DFT results

r2SCAN meta-GGA gives the As4Ga4InSb (100) surface [Imm2] (film thickness 6.2 Å) a VBM depth below vacuum of 4.92 eV.
MS0 predicts that the As4Ga2In3Sb (11-20) surface [R3m] (film thickness 8.5 Å) has a VBM depth below vacuum of 4.98 eV.
HSE06 hybrid DFT predicts that the hafnium oxide (001) surface [C2/m] (film thickness 8.1 Å) has a VBM depth below vacuum of 9.25 eV.
r2SCAN meta-GGA predicts that a 2D sheet of Mo2Se4Te2W [Cm] (1-layer-thick film) (remark: doubtful) has a VBM depth below vacuum of 5.58 eV.
r2SCAN meta-GGA predicts that the HgMgTe2 (110) surface [I-42d] (film thickness 6.8 Å) has a VBM depth below vacuum of 5.53 eV.
HSE06 hybrid DFT predicts that the FSeTl3 (010) surface [P2_1/m] (film thickness 6.3 Å) has a VBM depth below vacuum of 4.64 eV.
DFT-LDA gives a 2D sheet of HfS3SeZr [C2/m] (number of layers: 3) a VBM depth below vacuum of 6.22 eV.
WC predicts that the thallium triiodide (001) surface [Pnma] (film thickness 9.6 Å) has a VBM depth below vacuum of 5.89 eV.
r2SCAN meta-GGA predicts that a sheet of CoTeBr [C2/m] (5 layers) has a VBM depth below vacuum of 5.34 eV.
BEEF-vdW gives a thin (11-20)-oriented layer of silver indium selenide (≈9-Å-thick layer, indices in the ordered crystal's lattice basis) a VBM depth below vacuum of 5.68 eV.
WC predicts that the (100) surface of GaB4As5 [Imm2] (6.9 Å film) has a VBM depth below vacuum of 5.31 eV.
DFT (PBEsol) predicts that the Ba2Bi2Cd (100) surface [Cmc2_1] (film thickness 10.0 Å) has a VBM depth below vacuum of 3.58 eV.
HSE06 hybrid DFT gives the Ba4SSe3 (11-20) surface [R-3m] (film thickness 11.5 Å) a VBM depth below vacuum of 4.27 eV.
HISS predicts that the strontium orthogermanate (010) surface [Fddd] (film thickness 13.0 Å) has a VBM depth below vacuum of 6.90 eV.
r2SCAN meta-GGA predicts that the (110) surface of BSi2As [I-42d] (3.6 Å film) has a VBM depth below vacuum of 4.93 eV.
DFT (PBEsol) predicts that the Al2AsIn2P3 (11-20) surface [P3m1] (film thickness 10.1 Å) has a VBM depth below vacuum of 5.44 eV.
r2SCAN+SOC predicts that the iridium trifluoride (11-20) surface [R-3c] (film thickness 4.9 Å) has a VBM depth below vacuum of 6.52 eV.
r2SCAN meta-GGA gives zinc at the boron position in a sheet of UB2O6 (substituted fraction x = 1/6) (remark: doubtful) a VBM depth below vacuum of 8.01 eV.
HSE06 hybrid DFT gives the MgTe4Zn3 (11-20) surface [P3m1] (film thickness 4.3 Å) a VBM depth below vacuum of 6.27 eV.
PBEsol+D3(BJ) predicts that the AgC2Na (110) surface [P4/mmm] (film thickness 10.5 Å) has a VBM depth below vacuum of 5.47 eV.
HSEsol gives the O4TiV (110) surface [C222_1] (film thickness 13.8 Å) a VBM depth below vacuum of 5.95 eV.
HSEsol gives the (100) surface of CaHfS3 [Pnma] (13.9 Å film) a VBM depth below vacuum of 6.79 eV.
HSE06 hybrid DFT predicts that the Ba2MgO3 (001) surface [C2/c] (film thickness 6.2 Å) has a VBM depth below vacuum of 4.91 eV.
HSE06 hybrid DFT predicts that a Vac_Te⁰ center (site 4 of 4) in a sheet of Ga6SSeTe4 (supercell size: 60 atoms) (remark: doubtful) has a VBM depth below vacuum of 5.80 eV.